With HSE06 ΔSCF on r²SCAN+rVV10 geometries, we obtain for a surface Zr atom (bonded to 6 O, and to O of the adsorbate; 1.4 Å below the adsorbate-free surface's top heavy atom) beside adsorbed atomic O on clean m-ZrO2(-111) (adsorption density 0.75 nm⁻²) (remark: its lab check passed, but had no case like this; less sure for a transition metal in a compound) a Zr 3d5/2 CLS relative to the substrate component of 0.27 eV.